Na2LaYS4 [P2/m, no. 10]
functional: DFT-PBEsol
remark: doubtful
electron effective mass m*: 0.57 m_0

Ga5Te6 [C2/m, no. 12]
functional: DFT-PBEsol
mean density of states in a window of roughly ±0.4 eV centred on EF: 0.324 states/eV per atom
polycrystalline shear modulus in the Voigt-Reuss-Hill approximation: 26.85 GPa
E_VRH: 68.25 GPa
Poisson's ratio (Hill): 0.271
longitudinal acoustic velocity (polycrystalline average): 3.592 km/s
S-wave velocity of the polycrystalline material: 2.013 km/s

SrIr2Si2 [I4/mmm, no. 139], -1.5% strain applied along the [100] axis
functional: vdW-DF-C09
mean density of states in a window of roughly ±0.2 eV centred on EF: 0.283 states/eV per atom
strain energy: 2.848 meV/atom
applied uniaxial stress (σ > 0 for tension): -3.324 GPa

CuSnO2 [C2/m]
functional: r²SCAN+D3(BJ)
average volume per atom: 16.5 A^3/atom